DFT results

- PdSrGe (P2_13, no. 198): r²SCAN energy of formation -0.80 eV/atom